First-principles data

| formula | symmetry | system | functional | remark | result |
|---|---|---|---|---|---|
| ordered Mg₀.₅Cd₀.₅Te | No. 31 | Cd-on-Te antisite, site 2a at 0 0.08 0.37 | r²SCAN+rVV10 with HSE06 band edges | further charges may be stable | (+2/0) thermodynamic transition level above the valence band edge 1.20 eV; (+2/0) thermodynamic transition level below the conduction band edge 1.15 eV; (0/-1) thermodynamic transition level above the valence band edge 1.99 eV; (0/-1) thermodynamic transition level below the conduction band edge 0.36 eV |
| ordered Ba₀.₇₅Ca₀.₂₅O(010) slab | No. 38 | outermost layer a half-occupied layer of Ba, subsurface O, from the bulk band edges | HSE | - | electron affinity -0.37 eV |
| SrZn2F6 | C2/m | (20-1) surface, ending in F over Zn, from the bulk band edges | r²SCAN | - | electron affinity 2.98 eV |
| AlSe₃Y(201̄) slab | No. 6 | outermost layer Se (out of AlSe₂), subsurface Se and Y | r²SCAN+rVV10 | - | electron work function 4.07 eV |